Computed values

According to harmonic transition-state theory on r²SCAN+rVV10//rev-vdW-DF2, the reaction (CH3)3CNH2* → CH3C(CH2)(CH3)NH2* + H* on Ru(0001) precovered with 1.3 hfac per nm² (1.59 nm² cell, hfac: hexafluoroacetylacetonate) (remark: the same calculation in rev-vdW-DF2 missed its lab check on clean surfaces' barriers; any barrier to entering the layer is left out; may be too fast, as any rise to the separated fragments isn't counted) has a log10 of the reactive sticking coefficient at 300 °C, neglecting site blocking by the layer of 0.0.
According to harmonic transition-state theory on r²SCAN+rVV10//rev-vdW-DF2, the dissociation of adsorbed HCHO into adsorbed CH2 and O on the Rh(111) surface precovered with 1.9 MeCp ligands per nm² (slab area 1.57 × 10⁻¹⁴ cm² per cell) (remark: the same calculation in rev-vdW-DF2 missed its lab check on clean surfaces' barriers; any barrier to entering the layer is left out; the slab's lower magnetic state isn't used) has a log10 of the reactive sticking coefficient at 300 °C, neglecting site blocking by the layer of -2.2.
According to harmonic transition-state theory on rev-vdW-DF2, the surface reaction N2O_ads → N2_ads + O_ads on Mo(110) with 4.5 × 10¹⁴ cm⁻² of preadsorbed N(CH3)2 (slab area 1.12 × 10⁻¹⁴ cm² per cell) (remark: this method missed its lab check on clean surfaces' barriers; the barrier may be far too high, as the path may not begin at the reactant's lowest pose; the barrier may be far too high, as the top wasn't joined to the reactant; any barrier to entering the layer is left out; no saddle, as the path falls straight to the products) has a log10 of the reactive sticking coefficient at 300 °C, neglecting site blocking by the layer of 0.0.
According to harmonic transition-state theory on rev-vdW-DF2, the reaction Co(Me-amd)2* → Co(Me-amd)* + Me-amd* on Si-terminated CoSi2(111) precovered with 8.1 Cl per nm² (1.49 nm² cell, Me-amd: N,N'-dimethylacetamidinate) (remark: this method missed its lab check on clean surfaces' barriers; the surface itself rearranges; the layer rearranges into a higher form than its reference, and a lower one may exist; only an estimate, as no saddle converged; may be too fast, as any rise to the separated fragments isn't counted) has a log10 of the reactive sticking coefficient at 300 °C, neglecting site blocking by the layer of -21.5.